O-site C near the a-HfO2/a-In3GaZn2O8 interface, 0.5 Å from interface 1 on the amorphous In3GaZn2O8 side by HISS (remark: one site in one model; shallow levels aren't counted; the defect moves or rebonds away from this site; includes a wider rearrangement of the stack) → stable charge state at the a-In3GaZn2O8 VBM 6 e, stable defect charge for the Fermi level at the bottom of the conduction band of amorphous In3GaZn2O8 2 e